First-principles data

According to r2SCAN+rVV10, a neutral S_i center in PdSnS4 (space group C2/m) (36-atom host supercell, chemical potentials taken from the elemental phases) has a ΔEf of 1.58 eV. At the r2SCAN level, a neutral Si vacancy in CaLa2Si2 (space group P4/mbm) (30-atom cell, from the pure elements) shows a ΔEf of 2.49 eV.